compound; symmetry; theory; remark; result
tetragonal Fe₆GaSi; P4/mmm; r2SCAN; -; "elastic constant (C11) 214 GPa; elastic constant (C12) 151 GPa; elastic constant (C13) 151 GPa; elastic constant (C33) 218 GPa; elastic constant (C44) 124 GPa; elastic constant (C66) 126 GPa"
monoclinic H₆MnO₆Ra₂; P2₁/c; r2SCAN+U; -; volume 11.6 Å³/atom
K3Ac2ScS6; C2/m; r2SCAN+rVV10; -; "electrons per atom (filled shells, K 3p) 6.0; band centre from the valence band top (filled shells, K 3p) -12.58 eV; electrons per atom (filled shells, Sc 3d) 1.5; electrons per atom (filled shells, Ac 6d) 1.8; electrons per atom (filled shells, Ac 5f) 0.5; band centre from the valence band top (filled shells, Ac 5f) -1.91 eV"
LaNi2Ga2; P4/nmm; r2SCAN; -; "nearest neighbours (Ni–Ga) 2.41 Å; nearest neighbours (La–Ni) 3.16 Å"
triclinic C₆H₂₄N₄O₈; P1̄; r2SCAN+rVV10; -; "electron mass (at 19° from the normal to the ab plane) 1.1 m_e; electron mass (at 17° from [110]) 1.2 m_e; electron mass (at 22° from [1−10]) 4.3 m_e"
monoclinic Mn₅Te₈; C2/m; HSE06; -; calculated band gap 0.00 eV
Zn2Sn2Sb3P; C2; HSE06; -; calculated band gap 0.64 eV
cubic O₆PaRhSr₂; Fm3̄m; r2SCAN; -; "field gradient Vzz (Sr) 0.00 ×10²¹ V/m²; field gradient Vzz (Rh) 0.00 ×10²¹ V/m²; field gradient Vzz (Pa) 0.00 ×10²¹ V/m²; field gradient Vzz (O) 4.59 ×10²¹ V/m²; field gradient's asymmetry (O) 0.00; quadrupole coupling size (O) 2.84 MHz"
trigonal Al₂BaGeSi; P3m1; r2SCAN; metallic, and in good metals electrons carry most of the heat; "bulk over shear modulus 1.51; longitudinal sound speed 5.29 km/s; transverse sound speed 3.13 km/s; mean sound speed 3.47 km/s; Debye temperature 356 K; minimum lattice thermal conductivity 0.76 W/(m K)"
orthorhombic ordered BiTe₀.₅S₂.₅; Cmcm; r2SCAN+rVV10 shifted to the HSE06 gap; -; "calculated onset above band gap 0.24 eV; onset of direct absorption at 10 per μm 0.98 eV; efficiency of an ideal solar cell 0.5 μm thick by direct absorption 19.1 %"
orthorhombic Au₃SnSr₂; Imm2; r2SCAN; -; "electrons per atom (filled shells, Au 5d) 9.8; band centre from the Fermi level (filled shells, Au 5d) -4.68 eV; electrons per atom (filled shells, Sn 5s) 1.7; band centre from the Fermi level (filled shells, Sn 5s) -7.41 eV; electrons per atom (filled shells, Sn 5p) 3.4; band centre from the Fermi level (filled shells, Sn 5p) -2.44 eV"
CrRhAl5; P4/mmm; r2SCAN; -; volume 15.7 Å³/atom
AgAuBr4; C2/c; r2SCAN+rVV10; -; "hole density of states mass 1.4 m_e; effective density of valence states at 300 K 4.3e+19 per cm³; distance to the next valence band 0.10 eV"
triclinic C₁₂H₁₄N₂O₅; P1̄; r2SCAN+rVV10; -; "electron density of states mass 11 m_e; effective density of conduction states at 300 K 8.9e+20 per cm³; distance to the next conduction band 0.03 eV; hole mass 18 m_e; hole density of states mass 8.9 m_e; effective density of valence states at 300 K 6.7e+20 per cm³"
orthorhombic B₂BiCaGaO₇; Cmm2; r2SCAN; -; "mean Bader charge (Ca) 1.63 e; mean Bader charge (Bi) 2.02 e; mean Bader charge (Ga) 1.97 e; mean Bader charge (B) 2.43 e; mean Bader charge (O) -1.50 e"
orthorhombic AgMgRbSe₂; Cmme; r2SCAN+rVV10; -; "mean Bader charge (Rb) 0.83 e; mean Bader charge (Ag) 0.14 e; mean Bader charge (Mg) 1.64 e; mean Bader charge (Se) -1.30 e"
monoclinic AuCsI₄O₁₂; C2; r2SCAN shifted to the HSE06 gap; -; "refractive index at long wavelengths 2.00; electronic permittivity 4.00; refractive index at 589 nm 2.06; birefringence at long wavelengths 0.208; birefringence at 589 nm 0.239; Abbe number 20"
Ti10Ga6N; P-31m; r2SCAN; -; energy of formation -0.70 eV/atom
AcPd3Au2; P6/mmm; r2SCAN; -; "electrons per atom (filled shells, Ac 6d) 2.0; band centre from the Fermi level (filled shells, Ac 6d) -3.38 eV; electrons per atom (filled shells, Ac 5f) 0.5; band centre from the Fermi level (filled shells, Ac 5f) -2.99 eV; electrons per atom (filled shells, Pd 4d) 9.4; band centre from the Fermi level (filled shells, Pd 4d) -2.43 eV"
tetragonal ordered Sn₀.₇₅Ge₀.₂₅; P4̄m2; HSE06; -; calculated band gap 0.00 eV
K8OBr3Cl3; R-3m; r2SCAN+rVV10; -; mean electron mass 0.57 m_e
orthorhombic BaO₅Tb₂Zn; Pnma; r2SCAN; -; "electrons per atom (filled shells, Ba 5p) 5.9; band centre from the valence band top (filled shells, Ba 5p) -11.42 eV; electrons per atom (filled shells, Tb 5d) 1.3; band centre from the valence band top (filled shells, Tb 5d) -2.83 eV; electrons per atom (filled shells, Zn 3d) 9.9; band centre from the valence band top (filled shells, Zn 3d) -5.11 eV"
orthorhombic B₄Ca₃H₁₂O₃; Cmc2₁; HSE06; -; calculated band gap 6.39 eV
tetragonal As₄Ca₂PdRh₃; P4̄m2; r2SCAN; -; "colour CIELAB (L*) 74; colour CIELAB (a*) 0.00; colour CIELAB (b*) 9; colour CIELAB (C*) 9"
SrPtPoO6; P312; r2SCAN; -; "energy above hull 0.0 meV/atom; cohesive energy 4.33 eV/atom; density 7.23 g/cm³; formation energy with spin-orbit coupling -1.300 eV/atom"
BaSr3P2Br2; Cm; r2SCAN+rVV10; -; "nearest neighbours (Sr–P) 3.00 Å; nearest neighbours (Ba–P) 3.12 Å; nearest neighbours (Sr–Br) 3.28 Å"
tetragonal Co₃FeHf₄; I4/mmm; r2SCAN; -; "resistivity times mean free path along worst axis 15.9 ×10⁻¹⁶ Ω m²; spin polarisation of current 64 %"
orthorhombic MnNa₅O₄; Pmn2₁; r2SCAN+U; -; "elastic constant (C11) 111 GPa; elastic constant (C12) 42.2 GPa; elastic constant (C13) 32.5 GPa; elastic constant (C22) 108 GPa; elastic constant (C23) 40.6 GPa; elastic constant (C33) 88.3 GPa"
orthorhombic C₁₂H₁₆N₆Zn; Fddd; r2SCAN+rVV10; -; volume 9.1 Å³/atom
cubic ordered Mg₀.₅Zn₀.₅Cu; Fm3̄m; r2SCAN; -; "shear modulus 40.0 GPa; Young's modulus 106 GPa; Poisson ratio 0.33; density 6.65 g/cm³; hydrostatic bulk modulus 102 GPa; universal anisotropy index 4.9"
cubic OSr₃Zn; Pm3̄m; r2SCAN+rVV10; -; "interband ε2 (0.5 eV) 40; interband ε2 (0.75 eV) 18; interband ε2 (1 eV) 10; interband ε2 (1.25 eV) 5.3; interband ε2 (1.5 eV) 4.9; interband ε2 (2 eV) 7.1"
hexagonal F₂OSeTb₂; P6₃/m; r2SCAN; 4f levels left out; "energy above hull 0.0 meV/atom; density 7.76 g/cm³"